First-principles data

1. CdMgSe2 in P-4m2, No. 115: r²SCAN+rVV10 mean atomic volume 27.2 Å^3/atom
2. Sc6Zr2N in P-3m1: DFT-r2SCAN bulk modulus B0 76 GPa
3. CScTa in P-3m1, No. 164: r²SCAN+rVV10 formation energy per atom -0.65 eV/atom
4. TmBiTe3 in R-3m: r²SCAN+U+rVV10 density 7.36 g/cm^3, formation energy with respect to competing phases 40 meV atom⁻¹
5. HfO8W2 in C2/m, No. 12: optB86b-vdW density 6.93 g/cm^3, formation energy with respect to competing phases 54 meV atom⁻¹
6. CaYMg6 in P4/mmm: DFT-r2SCAN average energy of a set of vacancies 0.78 eV
7. Cu4Ga3Hg8PdS16 in I-4, No. 82: DFT-r2SCAN calculated band-gap energy 0.09 eV
8. TaMo2 in I4/mmm, (110) surface: the study of adsorption in HSE06 (starting from r²SCAN's structures) DFT-HSE06 adsorption energy of atomic hydrogen -1.01 eV